{"formula": "RbLiIrCl6", "sg": "P312", "xc": "MACE-MPA-0 (machine-learned potential)", "stiffness matrix element C44 [GPa]": 6.98, "Voigt-Reuss-Hill Poisson ratio ν_VRH": 0.305, "longitudinal sound velocity vl (polycrystalline) [km s⁻¹]": 2.579, "speed of sound (shear waves, polycrystal) [km s⁻¹]": 1.365, "Debye temperature (elastic) [K]": 145.6}
{"formula": "PAt3", "sg": "R-3", "xc": "PET-MAD-S 1.6+D3(BJ) (machine-learned potential)", "remark": "doubtful: it relaxed to a cell whose proportions differ from the given one's by over 8%", "stiffness matrix element C44 [GPa]": 4.95, "Voigt-Reuss-Hill Poisson ratio ν_VRH": 0.213}